First-principles data

compound & space group & case & theory & result \\
\hline
HgMg$_{2}$Se$_{3}$ & No. 44 & - & r2SCAN+rVV10 & V/N 26.9 Å³ per atom \\
lithium hafnate (Li$_{2}$HfO$_{3}$) & No. 15 & - & DFT-r2SCAN & shear elastic modulus 69 GPa; elastic modulus (E) 173 GPa \\
Hf4C3O & Cmmm & - & Meep, on r2SCAN & ER of the wire-grid polarizer (WGP) at 365 nm 18.8 dB; wire-grid polarizer transmittance at 365 nm 67 % \\
hafnium sulphate (Hf(SO$_{4}$)$_{2}$) & No. 62 & - & DFT-r2SCAN & crystallographic density D$_{x}$ 4.82 g/cc; formation energy ΔE$_{cp}$ relative to the most competing phases -108 meV/atom; cohesive energy 5.24 eV atom⁻¹ \\
O$_{6}$Sc$_{3}$V & No. 148 & - & DFT-r2SCAN & lowest zone-centre optical mode frequency 149 cm-1 \\
Ti3MoB4 & Pm & - & DFT-r2SCAN & rms electron velocity at the Fermi level 3.57 10⁵ m/s; plasma frequency along the a axis 2.92 eV; intraband plasma frequency for b-axis polarisation 4.81 eV; plasma frequency along the c axis 2.59 eV \\
monazite-type lanthanum arsenate & - & - & Boltzmann equation in r2SCAN & r2SCAN BTE coherent share of κ$_{lat}$ at 300 K 13.82 %; κ$_{L}$,max/κ$_{L}$,min at 300 K (r2SCAN, BTE) 1.30; smallest principal value of the lattice thermal conductivity tensor at 300 K from the Boltzmann transport equation with r²SCAN 2.39 W m-1 K-1; mean phonon Γ/ω (r2SCAN, 300 K) 2.3 %; isotropic average of the lattice thermal conductivity at 300 K at the r2SCAN level 2.67 W m-1 K-1 \\
GeInSe & No. 166 & - & a photodiode's simulation (drift-diffusion, with HSE06's gap and AMSET on r2SCAN's bands) & photodiode cut-off frequency 33.60 GHz; bandwidth-efficiency product (BEP) 33.60 GHz; saturation current density J$_{sat}$ 2039.2 A/cm²; photodiode quantum efficiency (QE) at 670 nm 100 % \\
chalcopyrite As$_{2}$MgSn & No. 122 & temperature: 900, bands: hse06, carriers: electrons, doping: 19 & phonons at Γ and the response to a field (r2SCAN) & AMSET input static dielectric constant ε$_{0}$ 12.1; effective POP energy 31 meV \\
VO(PO4) & P4/n & - & DFT-r2SCAN & crystallographic density D$_{x}$ 3.37 g/cc; formation energy ΔE$_{cp}$ relative to the most competing phases -73 meV/atom; cohesive energy 5.61 eV atom⁻¹ \\
Bi$_{2}$MgO$_{6}$Sn & No. 14 & - & Meep, on r2SCAN+rVV10 with the gap of HSE06 & ER of the wire-grid polarizer (WGP) at 365 nm 0.4 dB; wire-grid polarizer transmittance at 365 nm 96 % \\
aluminum arsenite (AlAsO$_{3}$) & No. 62 & temperature: 300 & DFT-r2SCAN & phonon thermal conductivity along the c axis at 300 K from r2SCAN Boltzmann transport calculations 4.99 W m-1 K-1 \\
B$_{3}$LaO$_{10}$Sr$_{4}$ & No. 8 & - & DFT-r2SCAN & V/N 14.6 Å³ per atom \\
Ba$_{3}$Fe$_{3}$NbO$_{14}$Si$_{2}$ & No. 150 & - & r2SCAN+U & crystallographic density D$_{x}$ 4.73 g/cc; formation energy ΔE$_{cp}$ relative to the most competing phases 3 meV/atom \\
O$_{12}$TeY$_{6}$ & No. 148 & - & Boltzmann equation in r2SCAN & r2SCAN BTE coherent share of κ$_{lat}$ at 300 K 6.00 %; κ$_{L}$,max/κ$_{L}$,min at 300 K (r2SCAN, BTE) 1.31; smallest principal value of the lattice thermal conductivity tensor at 300 K from the Boltzmann transport equation with r²SCAN 5.90 W m-1 K-1; mean phonon Γ/ω (r2SCAN, 300 K) 1.6 %; isotropic average of the lattice thermal conductivity at 300 K at the r2SCAN level 6.5 W m-1 K-1 \\
ordered Ga$_{0.875}$Al$_{0.125}$As & No. 216 & - & DFT-r2SCAN & r2SCAN-BTE phonon thermal conductivity at 300 K, maximised over all directions 33.20 W m-1 K-1 \\
AuPSi & No. 160 & - & DD-RSH-CAM with spin-orbit coupling & computed bandgap 1.23 eV \\
CClLaN$_{2}$ & No. 11 & - & AMSET without the carriers' screening of phonons (r2SCAN's bands fitted to HSE06's, with spin-orbit coupling) & relative contribution of polar optical phonons to electron scattering in the pure crystal at 900 K 99 %; AMSET peak σS² along the most favourable axis divided by σS² along the least favourable axis at equal n-type doping and 900 K 3.0; (S²σ)_max along the best-performing axis (n-type, T = 900 K, AMSET) 5.5 μW/(cm K²); electrical conductivity at an electron concentration of 10¹⁹ cm⁻³ and 900 K (AMSET) 2 S/cm; electron mobility at n = 10¹⁹ cm⁻³ and 900 K (AMSET) 1 cm²/(V s) \\
MgN$_{4}$Ti$_{3}$ & No. 221 & - & r2SCAN with the coupling to phonons & γ (r2SCAN) 6.94 mJ/(mol K²) \\
AuCl2 & P-1 & - & DFT-HSE06 & computed E$_{g}$ (direct) 1.82 eV \\
CaN$_{3}$Ti$_{2}$ & No. 164 & - & DFT-PBEsol & computed bandgap 0.00 eV \\
BeN$_{4}$Si$_{2}$Zn & No. 4 & - & DFT-HSE06 & computed E$_{g}$ (direct) 6.04 eV; crystallographic density D$_{x}$ 4.16 g/cc; formation energy ΔE$_{cp}$ relative to the most competing phases 43 meV/atom \\
Mg3ZnTe4 & I-42m & (103) surface & r2SCAN+rVV10 & surface energy per unit area 0.55 J m-2 \\
GeMnNi$_{6}$(101) surface & No. 123 & - & DFT-r2SCAN & surface energy per unit area 2.20 J m-2 \\